Calculated properties

Calculations on Ge on La's site next to N on O's site in hexagonal La2O3 (space group P-3m1) (charge +1, spin 1/2, on the O site with 4 La at a mean 2.39 Å, about C1 symmetry, nucleus: O with 5 La at 2.41 to 2.90 Å and 1 N at 2.75 Å, 2.75 Å from the atom with the most spin) with hybrid DFT (HSE06) (remark: this charge is never the stable one) yield a ¹⁷O principal hyperfine coupling constant (smallest in magnitude) of -7.09 MHz, a principal component of A(¹⁷O) with the second-largest magnitude of -7.33 MHz, a largest-magnitude principal value of the ¹⁷O hyperfine tensor of -62.7 MHz and a core-polarization contribution to the ¹⁷O isotropic hyperfine coupling constant of 16.4 MHz. With transition-state theory on HSE06-D3(BJ)//r2SCAN+rVV10, we obtain for the reaction GeH4(g) → GeH3* + H* (dissociative adsorption; GeH3 goes to the B atom and H to the Ge atom) at the two atoms of one dimer (bare Ge and bare B) on clean germanium (001) surface with a 2×1 reconstruction (cell cross-section 2.56 nm² parallel to the surface) (remark: r2SCAN+rVV10 missed its lab check on barriers; a barrierless path may exist; one fragment hasn't reached its own site; the saddle may be that of another motion) a base-10 logarithm of the rate constant (s⁻¹) at 300 °C, with the adsorbed state as the initial state of 11.4, a base-10 logarithm of the rate constant (s⁻¹) at 400 °C, with the adsorbed state as the initial state of 11.6 and a base-10 logarithm of the rate constant (s⁻¹) at 500 °C, with the adsorbed state as the initial state of 11.8. With r2SCAN ΔSCF on r2SCAN+rVV10 geometries, we obtain for a surface N atom (bonded to 5 Ti, and to Si of the adsorbate; 0.1 Å above the adsorbate-free surface's top heavy atom) beside the adsorbed product of the step SiCl3* → SiCl2* + Cl* (earlier: Si2Cl6 dissociates at its bond to SiCl3; SiCl3 = trichlorosilyl) on bare TiN(100) surface (adsorbate coverage of 0.86 per nm²) (remark: its lab check passed, but had no case like this; the program warned about the relaxation's electronic state; the product may have lower forms) a N 1s core-level binding energy (CLBE, Fermi-level reference, aligned to one measured peak) of 397.31 eV, a N 1s BE shift from the substrate signal of 0.09 eV, a ΔBE_initial(N 1s) vs. substrate peak of -0.04 eV and a core-hole screening contribution to the N 1s BE shift relative to the substrate signal of 0.13 eV. With LAK on r2SCAN geometries, we obtain for an O vacancy holding one H (charge 0; as H on metal; the missing O was bonded to 1 In, 1 Ga and 1 Zn; nearest metals In at 1.5 Å, Ga at 1.8 Å, Zn at 2.2 Å, Zn at 3.4 Å and Zn at 3.5 Å) in InGaZnO4 (amorphous, low density, 5.24 g/cm³) (remark: not checked against measurements; a learned potential made the glass; this form is never the stable one in HSE06) a standard deviation of the full EPR spectrum due to In, Ga and H hyperfine splittings of 92.3 mT, a square root of the second central moment of the full EPR spectrum due to In, Ga and H hyperfine interactions without the nucleus contributing most of 61.4 mT and an effective fraction of the ~170-atom cell over which the spin is delocalised (participation ratio) of 0.049. Calculations on θ-CuAl2 with Zn substituted on Cu sites at the (112)[1-10] symmetric tilt grain boundary (0.83 nm² per solute atom) with RPBE (remark: not checked against measurements; the fracture surfaces are metastable) yield a Rice-Wang change in work of separation per solute atom, solute at its most stable site on either fracture surface (negative if embrittling) of -0.29 eV. Calculations on a Cl atom (bonded to Hf; one of 2 alike) of intact adsorbed HfCl4 on GaN(10-10), with one NH2 on each top Ga and one H on each top N (coverage 1.01 per nm²) with r2SCAN ΔSCF on r2SCAN+rVV10 geometries (remark: not checked against measurements) yield a Cl 2p3/2 BE shift (reference: Cl attached to Hf in HfCl4 vapor) of -3.63 eV, an initial-state term of ΔEB(Cl 2p3/2) relative to Cl attached to Hf in HfCl4 gas of -2.53 eV and a final-state term of ΔBE(Cl 2p3/2) vs. gas-phase HfCl4 (reference Cl bonded to Hf) of -1.10 eV. With rev-vdW-DF2, we obtain for the band of the wag of H bonded to Ru and Si (the higher in wavenumber of 2 such; one mode per cell) at the reacting site before the step SiH3* → SiH2* + H* (earlier: SiH4 dissociates at its bond to H) on adsorbate-free Ru(0001) (cell covering 1.0 square nanometres) (remark: not checked against measurements; other bonds also changed, which the equation doesn't show) an IR intensity per cell from the dynamic dipole normal to the surface of 0.0 km/mol. Calculations on one triplet O2 molecule in amorphous ZrO2 (at one cell's lowest site, centred 2.26 Å from the nearest atom of the undisturbed glass, closest contact O to O 2.31 Å) with PBE0-D3(BJ) on r2SCAN+rVV10 geometries (remark: not checked against measurements; a learned potential made the glass; the search can miss sites where the gas takes an electron or reacts) yield a solution energy E_sol (gas-phase reference, negative = bound) of 0.92 eV. Calculations on a Zn atom (bonded to 4 O; 2.64 Å from the defect) at interstitial H (charge -1; as a hydroxyl; nearest metals Zn at 2.5 Å, In at 2.5 Å, Zn at 2.5 Å, Zn at 2.6 Å and In at 2.7 Å) in non-crystalline In–Ga–Zn oxide with [In]:[Ga]:[Zn] = 2:1:3 with LAK on r2SCAN geometries (remark: such values missed their lab check; a learned potential made the glass; it may ionize in a larger cell; metals trap two of the electrons, and in HSE06 such forms are almost never as stable as charge +1) yield a QCC C_Q for Zn-67 of 18.7 MHz. With r2SCAN+rVV10, we obtain for a single W adatom on Mo(110) with 0.25 ML Pd substituted into the top layer (remark: not checked against measurements; the added element's arrangement is assumed) an adatom migration barrier for hopping in the most favorable direction of 1.289 eV and an exchange diffusion barrier with a surface atom of 0.950 eV. Calculations on the gas-phase dissociative ionization e⁻ + YCl3(py) → YCl2(py)⁺ (rearranged) + Cl + 2 e⁻ (py: pyridine) with ωB97M-V//ωB97X-D3(BJ) (remark: not checked against measurements) yield a reaction threshold energy from thermochemistry at 0 K of 10.86 eV. Calculations on the reaction Rh(hfac)(CO)2* → Rh(CO)2* + hfac* on Rh(111) precovered with 23.5 B per nm² (1.57 nm² cell, hfac: hexafluoroacetylacetonate) with optB88-vdW//rev-vdW-DF2 (remark: the same calculation in rev-vdW-DF2 missed its lab check on clean surfaces' barriers; the layer has a lower arrangement that the search missed; the saddle has no imaginary mode on a rigid slab; the surface itself rearranges; the search may have missed a lower arrangement of the layer; DFT didn't follow the whole path; an earlier saddle may be higher) yield an apparent activation energy relative to the gas-phase reactant of -2.89 eV and a TS energy shift, covered minus clean surface, gas-referenced of -0.37 eV. With r2SCAN+rVV10, we obtain for MgCp2 adsorbed on Ge(100)-(2×1), with one OH and one H on each dimer, and every OH on the same side of the row (undissociated, 0.78 molecules/nm²) (remark: partly dissociated, with a bond stretched by over 18%) a net charge of the adsorbed species by Bader partitioning of 0.18 e and a vacuum energy level shift on adsorption of 0.33 eV. Calculations on the reaction GeH3Cl(g) → GeH3* + Cl* (dissociative adsorption) at neighbouring atoms of two dimers in one row (bare Si and bare Si) on Si(001)-(2×1):H surface, apart from the reacting sites (cell cross-section 2.36 nm² parallel to the surface) with transition-state theory on rev-vdW-DF2//r2SCAN+rVV10 (remark: r2SCAN+rVV10 missed its lab check on barriers) yield a base-10 logarithm of the per-site rate (s⁻¹, per free site) of barrier crossing from the gas at 1 Torr and 600 °C of 4.3, a base-10 logarithm of the per-site rate (s⁻¹, per free site) of barrier crossing from the gas at 1 Torr and 800 °C of 4.0, a base-10 logarithm of the per-site rate (s⁻¹, per free site) of barrier crossing from the gas at 1 Torr and 1000 °C of 3.7, a base-10 logarithm of the rate constant (s⁻¹) at 400 °C, with the adsorbed state as the initial state of 11.4, a base-10 logarithm of the rate constant (s⁻¹) at 600 °C, with the adsorbed state as the initial state of 11.6 and a base-10 logarithm of the rate constant (s⁻¹) at 800 °C, with the adsorbed state as the initial state of 11.8. Calculations on the reaction Mn(CNCH3)* + 2 Cl* → Mn vacancy + MnCl2(CNCH3)(g) at a top Mn atom (originally bonded to 5 Cl) on (10-14)-oriented MnCl2 surface (simulation cell with a 1.58 nm² cross-section parallel to the surface) with ωB97M-V//r2SCAN+rVV10 (remark: not checked against measurements) yield a desorption energy of the volatile etch product of 3.01 eV. With DFT (r2SCAN), we obtain for O vacancy with 2 added H atoms near the amorphous HfO2/amorphous SiO2 interface (distance from interface 1 into the amorphous HfO2: 2.0 Å) (remark: one site in one model; not checked against measurements) a H binding energy, positive when bound, referenced to 2 separate H_i 3.8 Å into a-HfO2, EF at the CBM of a-HfO2 of -2.09 eV.